| Compound | System | Functional | Remark | Minimum adsorbate–surface H–Ir distance [angstrom] |
|---|---|---|---|---|
| atomic H adsorbed on Ir(211) precovered with 9.1 O per nm² | 1.09 nm² cell | rev-vdW-DF2 | the layer rearranges into a lower form than its reference; the search may have missed a lower arrangement of the layer | 1.75 |